Within one-shot HSE06 on r2SCAN+rVV10 orbitals and geometries, an unsupported (101) nanosheet comprising 5 cationic layers of t-HfO<sub>2</sub> (P42/nmc) (indexed on a 3.6 × 3.6 × 5.2 Å cell, 1×2 cell, bare) (remark: not checked against measurements; it may have no barrier to the lower form; only metastable; the k-mesh can miss a band edge) is found to have an electron affinity (EA) based on the bulk conduction band edge, averaged over the top and bottom surfaces of 1.97 eV.
an unsupported (011) nanosheet comprising 10 cationic layers of m-Hf<sub>0.5</sub>Zr<sub>0.5</sub>O<sub>2</sub> (P21/c) (Hf and Zr in alternate planes, bare) was studied in r2SCAN+rVV10 (remark: not checked against measurements; the k-mesh can miss a band edge), where its electron affinity (EA) based on the bulk conduction band edge, averaged over the top and bottom surfaces equals 2.05 eV.
Within one-shot HSE06 on r2SCAN+rVV10 orbitals and geometries, a Pca2_1 ZrO<sub>2</sub> (111) slab in vacuum (5 cation layers) (polar axis c, with 4 HF taken up on each face per 46 Å² cell) (remark: not checked against measurements; some molecules are loosely bound and turn easily; sensitive to the arrangement of H; the k-mesh can miss a band edge) is found to have an electron affinity from the bulk CBM at the positive polar surface of 1.72 eV and an electron affinity E<sub>vac</sub> − E<sub>C</sub> (bulk E<sub>C</sub>, surface with negative bound polarization charge) of 3.99 eV.